Calculated properties

IGZO in P2/m, no. 10, In vacancy defect adjacent to In-site W, ordered cation sublattice, most stable configuration taken separately for each charge state | r2SCAN (remark: not checked against measurements) | lowest principal value of the force dipole tensor at defect charge q = 0 (positive when it dilates the crystal): -7.9 eV | middle principal value of the elastic dipole tensor Pij at q = 0 (positive = expands the crystal): -4.8 eV | P1 in the 0 charge state (elastic dipole principal values ordered P1 ≥ P2 ≥ P3, positive for dilatation of the crystal): 5.1 eV
zinc-blende SiGe, Si-site Cd, ordered phase of the alloy, minimum-energy defect configuration at each q | r2SCAN (remark: not checked against measurements) | minimum principal component of the elastic dipole tensor, charge state -1, Fermi level at the valence band maximum (positive for expansion): 0.9 eV | intermediate principal value of the elastic dipole tensor (positive = expansive) for charge state -1, Fermi level at the VBM: 8.4 eV | highest principal component of the elastic dipole tensor, P_max (charge state -1, Fermi level at the valence band maximum, positive for expansion of the host): 8.4 eV
rutile SnO2 in P42/mnm, In on Sn's site, in its lowest form at each charge | DD-r2SCAN (remark: the supercell may bias an open shell's anisotropy; not checked against measurements) | lowest principal value of the force dipole tensor at defect charge q = 0 (positive when it dilates the crystal): 4.2 eV | middle principal value of the elastic dipole tensor Pij at q = 0 (positive = expands the crystal): 8.8 eV | P1 in the 0 charge state (elastic dipole principal values ordered P1 ≥ P2 ≥ P3, positive for dilatation of the crystal): 11.3 eV
monoclinic HfO2 in P21/c, interstitial Zr, in the lowest form on its migration path | PBEsol (remark: a rival form or path lies close; not checked against measurements) | minimum principal component of the elastic dipole tensor, charge state +2, Fermi level at the valence band maximum (positive for expansion): -0.7 eV | intermediate principal value of the elastic dipole tensor (positive = expansive) for charge state +2, Fermi level at the VBM: 16.9 eV | highest principal component of the elastic dipole tensor, P_max (charge state +2, Fermi level at the valence band maximum, positive for expansion of the host): 27.9 eV
rutile GeO2 in P42/mnm, Mn on Ge's site, in its lowest form at each charge | HSE06 (remark: the supercell may bias an open shell's anisotropy; not checked against measurements) | minimum principal component of the elastic dipole tensor, charge state -1, Fermi level at the valence band maximum (positive for expansion): 3.2 eV | intermediate principal value of the elastic dipole tensor (positive = expansive) for charge state -1, Fermi level at the VBM: 6.1 eV | highest principal component of the elastic dipole tensor, P_max (charge state -1, Fermi level at the valence band maximum, positive for expansion of the host): 15.4 eV
alpha-quartz SiO2 in P3221, B on Si's site next to P on Si's site, in its lowest form at each charge | HSE06 (remark: not checked against measurements) | lowest principal value of the force dipole tensor at defect charge q = 0 (positive when it dilates the crystal): -6.3 eV | middle principal value of the elastic dipole tensor Pij at q = 0 (positive = expands the crystal): -4.6 eV | P1 in the 0 charge state (elastic dipole principal values ordered P1 ≥ P2 ≥ P3, positive for dilatation of the crystal): 1.8 eV
anatase (titanium dioxide), Co interstitial defect, at the lowest point of the migration energy curve | HSE06 (remark: a rival form or path lies close; the supercell may bias an open shell's anisotropy; not checked against measurements) | minimum principal component of the elastic dipole tensor, charge state +3, Fermi level at the valence band maximum (positive for expansion): 11.2 eV | intermediate principal value of the elastic dipole tensor (positive = expansive) for charge state +3, Fermi level at the VBM: 15.4 eV | highest principal component of the elastic dipole tensor, P_max (charge state +3, Fermi level at the valence band maximum, positive for expansion of the host): 16.2 eV
wurtzite zinc oxide, Zn-site Fe, ground-state structure at each charge state q | DD-r2SCAN (remark: not checked against measurements) | lowest principal value of the force dipole tensor at defect charge q = 0 (positive when it dilates the crystal): 1.1 eV | middle principal value of the elastic dipole tensor Pij at q = 0 (positive = expands the crystal): 1.2 eV | P1 in the 0 charge state (elastic dipole principal values ordered P1 ≥ P2 ≥ P3, positive for dilatation of the crystal): 2.5 eV